Compound  System  Theory  Remark  Result
gas-phase reaction AgCl → Ag + Cl  -  r2SCAN-D4//PBE0-D3(BJ)  -  bond dissociation enthalpy, ΔH_298 313.1 kJ/mol
5-layer stack of WS2 in AbA CaC AbA BaB AcA stacking  sites lettered from the bottom, anions in capitals  r2SCAN+rVV10  not checked against measurements  average electrostatic potential at the atoms of layer 2 relative to those of layer 1 (layers numbered from the bottom) 60.7 mV; interlayer electron transfer from layer 1 up to layer 2 -1.74 ×10¹² cm⁻²; average electrostatic potential at the atoms of layer 3 relative to those of layer 2 (layers numbered from the bottom) -54.9 mV; interlayer electron transfer from layer 2 up to layer 3 1.72 ×10¹² cm⁻²; average electrostatic potential at the atoms of layer 4 relative to those of layer 3 (layers numbered from the bottom) -0.6 mV; interlayer electron transfer from layer 3 up to layer 4 -0.05 ×10¹² cm⁻²
transition state of the gas-phase reaction HfCpCl3 + cyclo[OSiH2OSiH2OSiH2OSiH2] → Hf(OSiH2OSiH2OSiH2OSiH2(cyclo[CHCHCHCHCH]))Cl3  singlet path; second reactant: a molecular model of a siloxane ring of four Si; surface modeled: silica  ωB97X-D3(BJ)  another of the model's groups binds in the highest saddle, which may lie too low  magnitude of ν_imag 222 cm⁻¹; d(Hf–O) of the additional bond between the reactants 2.28 Å; Hf-O MBO (additional reactant–reactant bond) 0.33; net Hirshfeld charge on the first reactant moiety 0.09 e
amorphous In-Ga-Zn oxide (In:Ga:Zn = 2:1:1)  O vacancy holding one H (charge 0; as H on metal; the missing O was bonded to 3 In and 1 Zn; nearest metals In at 1.8 Å, Zn at 2.1 Å, In at 2.2 Å, In at 2.4 Å and Ga at 3.3 Å)  LAK on r2SCAN geometries  not checked against measurements; a learned potential made the glass; it may ionize in a larger cell; this form is never the stable one in HSE06  rms width of the whole ESR spectrum from In, Ga and H hyperfine coupling 258.8 mT; residual In, Ga and H hyperfine-induced ESR width without the dominant nucleus (SD of the full spectrum about its centre) 172.9 mT; spin participation ratio (as a fraction of a cell of about 170 atoms) 0.051